First-principles data

We ran r²SCAN on Cl substituting for O (2-fold site) in NaCdVO4 (Cmcm) (1 in 16) (remark: doubtful: differences from other cells or methods may come from unequal k-meshes, smearings or other settings) and found that its largest local spin magnetic moment μ_spin is 0.712 μ_B.
When an As dopant on a S site (AsS) (site 2 of 7) in S7 Sn3 Te1 Ti1 (#156) (site fraction 1/21) is calculated with GGA-PBEsol (remark: doubtful: it includes the strain energy of another functional's geometry), the ΔE_sub is 1.82 eV.
When a N dopant on a C site (NC) (next to 1 Al and 3 W) in Al1 C2 W1 (#156) (site fraction 1/18) is calculated with BLYP, the density of electronic states g(E) within roughly 0.4 eV on either side of the Fermi level is 0.389 states/eV per atom.
We ran r²SCAN+D3(BJ) on the (10-11) surface of Cu2SnP2 (P-3m1) (5.9 Å film) and found that its density of electronic states g(E) within roughly 0.2 eV on either side of the Fermi level is 0.509 states/eV per atom.